Computed values

distorted, bare (100) slab of cubic TaN, N atom (in C6H18N3Sn; bonded to 2 C and Sn) of reacted Sn(NMe2)4 (split into C6H18N3Sn (on Ta) and C2H6N (on Ta)), coverage 0.65 per nm² by r2SCAN ΔSCF on r2SCAN+rVV10 geometries (remark: its lab check passed, but had no case like this; the thin slab distorts; the surface is metastable, as it has a lower form; the slab is probably too thin, so it may be 0.4 eV off; other products may be lower) → initial-state contribution to the N 1s core-level shift relative to the substrate peak -1.18 eV
TiN(111) with a full NH adlayer extending the nitrogen sublattice, N atom (in NH3, which has no bond to the surface; bonded to 3 H; accepting an H bond from N, donating an H bond to N) of reacted NH2 (turned into NH3 (with H from the slab, with no bond to the surface)), coverage 1.08 per nm² by r2SCAN ΔSCF on r2SCAN+rVV10 geometries (remark: its lab check passed, but had no case like this; an idealized termination; other products may be lower) → initial-state contribution to the N 1s core-level shift relative to the substrate peak -0.27 eV
Si3N4/Si(001), N atom (bonded to 1 H at 1.01 Å and 2 Si at 1.72 to 1.73 Å; bonded to the added H; 0.4 Å into the amorphous Si3N4 from the interface) at interstitial H (charge 0; spin moment 1 μB; 0.3 Å into the Si from the interface) in a stack by PBEsol ΔSCF on HSE06 geometries (remark: atoms' shifts narrowly missed their lab check; one small model of the interface; the H stays a proton, with its electrons on the stack's own atoms) → initial-state contribution to the N 1s core-level shift relative to the mean line position inside defect-free amorphous Si3N4 -0.06 eV, core-hole relaxation contribution to the N 1s chemical shift vs. the defect-free a-Si3N4 interior average -0.15 eV
bare hexagonal La2O3(0001), N atom (bonded to 2 C and Hf, and to La of the surface; one of 3 alike) of intact adsorbed Hf(NMe2)4, coverage 0.83 per nm² by r2SCAN ΔSCF on r2SCAN+rVV10 geometries (remark: not checked against measurements) → initial-state N 1s CLS vs N bonded to 2 C and Hf in Hf(NMe2)4(g) 0.46 eV
Ge(100)-(2×1), with one OH and one H on each dimer, and every OH on the same side of the row, N atom (in F2N; bonded to 2 F, and to Ge of the surface) of reacted NF3 (split into F2N (on Ge) and F (on Ge)), coverage 0.78 per nm² by r2SCAN ΔSCF on r2SCAN+rVV10 geometries (remark: not checked against measurements; other products may be lower) → N 1s binding-energy shift excluding final-state relaxation, relative to N coordinated to 3 F in gaseous NF3 -3.52 eV
clean (10-10) surface of AlN, surface N atom (bonded to 2 Al, and to Mo of the adsorbate; 0.2 Å above the adsorbate-free surface's top heavy atom) beside reacted MoF6 (split into F4Mo (on Al and N) and 2 × F (on Al)), coverage 1.08 per nm² by r2SCAN ΔSCF on r2SCAN+rVV10 geometries (remark: its lab check passed, but had no case like this; other products may be lower) → initial-state contribution to the N 1s core-level shift relative to the substrate peak 2.56 eV